Simulation summary

Yb₃Mg₃Ga₂Ge (space group #189)
functional: r²SCAN
net spin moment: 0.00 μ_B/atom

BaCeO₃ (space group #148)
functional: r²SCAN
net spin moment: 0.00 μ_B/atom